Crystal  Space group  Case  Functional  Remark  Formation energy relative to that of Sb's most stable site (extreme Cu-rich limit, where a native defect costs no energy) [eV]  Formation energy relative to that of Sb's most stable site (extreme Al-rich limit, where a native defect costs no energy) [eV]  Formation energy relative to that of Sb's most stable site (chemical potentials midway between their two extremes) [eV]
copper dialuminide (CuAl₂)  I4/mcm, tetragonal  Sb_Al  r²SCAN  not checked against measurements  0.00  0.00  0.00